Calculations on Ti$_2$NbSi$_2$ (space group P4/mbm) (+1.5% uniaxial deformation along [110]) with OFR2 yield an average DOS within approximately ±0.2 eV of the Fermi level of 0.470 states/eV per atom, a strain energy per atom of 2.812 meV per atom and a uniaxial stress σ (positive in tension) of 4.060 GPa.

With AM05, we obtain for SrRhGe$_3$ (space group I4mm) (under 10 GPa pressure) an average DOS within approximately ±0.2 eV of the Fermi level of 0.316 states/eV per atom.

Calculations on ZnNbF$_6$ (space group P312) with r²SCAN+rVV10 (remark: doubtful: a missing or small moment may come from starting with too little spin, or none) yield an average DOS within approximately ±0.2 eV of the Fermi level of 1.482 states/eV per atom.

Calculations on ErAuCu$_4$ (space group F$\bar{4}$3m) (+1.2% isotropic strain within the (001) plane) with GGA-PBEsol yield an average DOS within approximately ±0.2 eV of the Fermi level of 1.405 states/eV per atom, a degree of spin polarisation around E$_F$ of -57.00 %, a maximum atom-resolved spin moment of 2.592 μB, a strain energy per atom of 2.327 meV per atom and an average of the two in-plane principal stresses (tension taken as positive) of 2.034 GPa.

Calculations on CuPdAg4 (space group Pmmm) with PBEsol+SOC (remark: doubtful) yield an average DOS within approximately ±0.2 eV of the Fermi level of 0.271 states/eV per atom.

With DFT-LDA, we obtain for Nb3S5Te (space group Cm) an average DOS within approximately ±0.2 eV of the Fermi level of 0.979 states/eV per atom.

With rMS-RPBEl, we obtain for NbRu4Mo (space group P-6m2) (remark: doubtful: the average over energy may be far from the value at the Fermi level itself, and can even change the other way) an average DOS within approximately ±0.2 eV of the Fermi level of 0.444 states/eV per atom.

With HSE, we obtain for Mo5PtAl2 (space group P-4m2) an average DOS within approximately ±0.2 eV of the Fermi level of 0.507 states/eV per atom.

With GGA-PBEsol, we obtain for Ni$_2$CuAl$_3$ (space group P$\bar{3}$m1) (cell parameters taken from Pd$_2$CuAl$_3$) an average DOS within approximately ±0.2 eV of the Fermi level of 0.291 states/eV per atom.

Calculations on HfAuCu4 (space group F-43m) (+2% biaxial strain in the (001) plane) with GGA-PBEsol yield an average DOS within approximately ±0.2 eV of the Fermi level of 0.529 states/eV per atom, a strain energy per atom of 9.030 meV per atom and an average of the two in-plane principal stresses (tension taken as positive) of 5.164 GPa.

Calculations on Zr$_4$Si$_2$CN (space group P$\bar{3}$m1) (-0.75% isotropic strain within the (0001) plane) with r²SCAN yield an average DOS within approximately ±0.2 eV of the Fermi level of 0.347 states/eV per atom, a strain energy per atom of 1.379 meV per atom and an average of the two in-plane principal stresses (tension taken as positive) of -1.943 GPa.

With GGA-PBEsol, we obtain for Ga$_2$PSb (space group C2/m) an average DOS within approximately ±0.2 eV of the Fermi level of 0.414 states/eV per atom and an average Fermi velocity of 9.474 10⁵ m/s.

Calculations on Sc2CoAg (space group P4/mmm) with GGA-PBEsol yield an average DOS within approximately ±0.2 eV of the Fermi level of 0.707 states/eV per atom, an average Fermi velocity of 3.941 10⁵ m/s, a degree of spin polarisation around E$_F$ of 2.32 % and a maximum atom-resolved spin moment of 0.548 μB.

With HSEsol, we obtain for V$_5$RuSi$_2$ (space group P$\bar{4}$m2) an average DOS within approximately ±0.2 eV of the Fermi level of 0.351 states/eV per atom.

Calculations on Cu$_3$Ni$_4$Ge$_2$ (space group P$\bar{3}$m1) with r²SCAN+rVV10 yield an average DOS within approximately ±0.2 eV of the Fermi level of 0.539 states/eV per atom.

With MN15-L, we obtain for ZrCu$_2$Ni$_2$Ga (space group Imm2) an average DOS within approximately ±0.2 eV of the Fermi level of 0.720 states/eV per atom.

Calculations on TiIrRuGe (space group I$\bar{4}$m2) with HSE yield an average DOS within approximately ±0.2 eV of the Fermi level of 0.231 states/eV per atom, an average Fermi velocity of 7.509 10⁵ m/s, a Voigt–Reuss–Hill shear modulus of 115.3 GPa, a Young's modulus E in the Hill approximation of 301.4 GPa, a C$_{11}$ of 375.3 GPa and a C$_{12}$ of 223.7 GPa.

With TM, we obtain for Co$_2$GaGe (space group Fm$\bar{3}$m) (+4.5% isotropic strain within the (001) plane) an average DOS within approximately ±0.2 eV of the Fermi level of 0.405 states/eV per atom, an average Fermi velocity of 4.706 10⁵ m/s, a degree of spin polarisation around E$_F$ of 33.69 %, a maximum atom-resolved spin moment of 0.714 μB, a strain energy per atom of 39.01 meV per atom and an average of the two in-plane principal stresses (tension taken as positive) of 11.59 GPa.

Calculations on Ti$_2$Pt$_2$Ni$_2$InAl (space group P$\bar{4}$m2) (under 6 GPa pressure) with vdW-DF3-opt2 yield an average DOS within approximately ±0.2 eV of the Fermi level of 0.794 states/eV per atom.

Calculations on LuWO4 (space group Cmmm) with GGA-PBEsol (remark: doubtful: a missing or small moment may come from starting with too little spin, or none) yield an average DOS within approximately ±0.2 eV of the Fermi level of 0.475 states/eV per atom.

With r²SCAN, we obtain for Y$_2$SbO$_2$ (space group I4/mmm) an average DOS within approximately ±0.2 eV of the Fermi level of 0.128 states/eV per atom.

Calculations on InMnVBr6 (space group P312) with DFT-LDA yield an average DOS within approximately ±0.2 eV of the Fermi level of 0.568 states/eV per atom, a degree of spin polarisation around E$_F$ of 99.34 % and a maximum atom-resolved spin moment of 4.622 μB.

Calculations on LaPdGeC (space group P4/nmm) with GGA-PBEsol yield an average DOS within approximately ±0.2 eV of the Fermi level of 0.407 states/eV per atom, a Voigt–Reuss–Hill shear modulus of 47.82 GPa, a Young's modulus E in the Hill approximation of 126.6 GPa, a C$_{11}$ of 154.9 GPa, a C$_{12}$ of 102.1 GPa and a C$_{13}$ of 89.63 GPa.

With DFT-LDA, we obtain for MoFe$_3$Si$_2$ (space group P4/mmm) (+1.6% uniaxial deformation along [001]) an average DOS within approximately ±0.2 eV of the Fermi level of 0.603 states/eV per atom, a strain energy per atom of 2.775 meV per atom and a uniaxial stress σ (positive in tension) of 4.782 GPa.

With GGA-PBEsol, we obtain for Ti3Ru3BP2 (space group P-62m) an average DOS within approximately ±0.2 eV of the Fermi level of 0.726 states/eV per atom, a Voigt–Reuss–Hill shear modulus of 122.1 GPa, a Young's modulus E in the Hill approximation of 313.7 GPa, a C$_{11}$ of 430.7 GPa, a C$_{12}$ of 167.5 GPa and a C$_{13}$ of 179.7 GPa.

With HSE, we obtain for Ba2AuSi (space group R3m) an average DOS within approximately ±0.2 eV of the Fermi level of 0.531 states/eV per atom and an average Fermi velocity of 3.910 10⁵ m/s.

Calculations on Pt2CuIn (space group Fm-3m) with HSEsol yield an average DOS within approximately ±0.2 eV of the Fermi level of 0.364 states/eV per atom and an average Fermi velocity of 8.761 10⁵ m/s.

Calculations on AgCuAl$_6$ (space group P4/mmm) with M06-SX yield an average DOS within approximately ±0.2 eV of the Fermi level of 0.260 states/eV per atom.

Calculations on ZnScIrPt (space group F$\bar{4}$3m) with DFT-LDA yield an average DOS within approximately ±0.2 eV of the Fermi level of 0.308 states/eV per atom and an average Fermi velocity of 4.177 10⁵ m/s.

With GGA-PBEsol, we obtain for Ti2Zn (space group P-62m) (on the lattice of Ti2Al) an average DOS within approximately ±0.2 eV of the Fermi level of 1.517 states/eV per atom, a polarization-averaged intraband plasma energy of 2.420 eV, a Drude plasma frequency for light polarized in the basal plane of 2.447 eV, a bare c-axis plasma frequency ω$_p$,c of 2.365 eV, a directionally averaged resistivity–mean free path product of 14.24 10⁻¹⁶ Ω m² and an ab-plane ρ × λ of 14.56 10⁻¹⁶ Ω m².

Calculations on Hf2ZrN (space group Cmmm) with DFT-LDA yield an average DOS within approximately ±0.2 eV of the Fermi level of 0.458 states/eV per atom and an average Fermi velocity of 3.811 10⁵ m/s.

Calculations on TaRu$_4$CN$_4$ (space group P3m1) with rSCAN yield an average DOS within approximately ±0.2 eV of the Fermi level of 0.783 states/eV per atom.